Task: estimate the ωB97X-D3(BJ) result for gaseous Zr(SH) (name: (sulfanyl)zirconium) (remark: a ground state's spin is unsure; the neutral has a lower form).
Answer: distance between Zr and S 2.425 Å

Task: estimate the ωB97X-D3(BJ) result for gaseous ZrS2 (name: zirconium disulfide).
Answer: distance from central Zr to ligand S 2.195 Å and angle between two Zr–S bonds 112 degrees